Crystal & Symmetry & Theory & Remark & Maximum zone-center phonon frequency (no LO-TO splitting) [cm^-1] \\
\hline
CaPd4In2 & P42/mnm & PET-OMAD-S (machine-learned potential) & without LO-TO splitting & 215 \\